DFT results

tetragonal Hf4AlN4 (I4/m, #87) / PET-OMat-S (machine-learned potential) / formation energy per atom -1.4 eV per atom
CdMgZnTe3 (Cc) / PBEsol+D3 / hole conductivity effective mass (directional harmonic mean) 0.252 m0 / formation energy referenced to the Cc phases of CdZn2Te3 and CdMg2Te3 4.569 meV atom⁻¹
tetragonal PtCoY2B (P4/mmm, #123), (110)-plane biaxial strain: +3% / BLYP / volume 20 Å3/atom
orthorhombic Ti3VC4 (Cmmm, #65) / GGA-PBEsol / bulk resistivity at room temperature 22 μΩ cm
AgZnSH (R-3m) / r2SCAN+D3(BJ)-ATM+SOC / formation energy per atom -0.2 eV per atom
monoclinic NaCl2 (C2/m, #12) / GGA-PBEsol / average distance from the Na site to its 9 nearest neighbors 3.120 Å
orthorhombic Nb2HfSi6 (C222, #21) / AM05 / volume 15 Å3/atom
SrGaAlS4 (P4/nbm) / BLYP / formation energy per atom -1.4 eV per atom
CdHg5Se2Te4 (Cm), at 3 GPa / sX-LDA / calculated band gap 0.0 eV
TiAuGa (F-43m), -2.4% biaxial strain in the (001) plane / r²SCAN / calculated band gap 0.7 eV
orthorhombic ZnLi2Cl2Br2 (Cmmm, #65) / GGA-PBEsol (remark: doubtful) / hole conductivity effective mass (directional harmonic mean) 0.786 m0
trigonal Cd2RaSb2 (P-3m1, #164), under 6 GPa pressure / HISS+SOC / volume 30 Å3/atom
Ba4Ag3AuAs2P2 (Imm2) / r²SCAN / mean bond length at the Au site for 3-fold coordination 2.628 Å
tetragonal SnIn2MgS4 (I-42m, #121) / r²SCAN / electron band mass 0.29 m0
rhombohedral Zn2CdBeSe4 (R3m, #160) / PBEsol+U / calculated band gap 1.2 eV
Bi2OS2 (P4/nmm), +1.5% biaxial strain in the (110) plane / MACE-MPA-0+D3(BJ) (machine-learned potential) / lowest optical phonon frequency at Γ (imaginary shown as negative) 24.11 1/cm